DFT results

[r2SCAN + spin-orbit coupling] Ti6InAl5 [Immm]: magnetic anisotropy constant = 0.0041 MJ/m³, magnetic anisotropy energy = 0.0008 meV per magnetic atom
[DFT-r2SCAN] Au2 Ga13 [P-1]: field gradient Vzz (Au) = 13.9 ×10²¹ V/m², field gradient's asymmetry (Au) = 0.38, quadrupole coupling size (Au) = 185 MHz, highest NQR line (Au) = 94.4 MHz
[r2SCAN+rVV10 with HSE06 band edges] BiOBr monolayer/NiSi2 (110) (remark: this method failed a lab check: a barrier's change between two contacts, against spectra): electron barrier = -0.261 eV
[DFT-r2SCAN] Au1 Ba4 Pt3 [Pmm2], Mössbauer hyperfine parameters of 197Au: quadrupole splitting (Au) = 2.16 mm/s, field gradient Vzz (Au) = 19.9 ×10²¹ V/m², field gradient's asymmetry (Au) = 0.39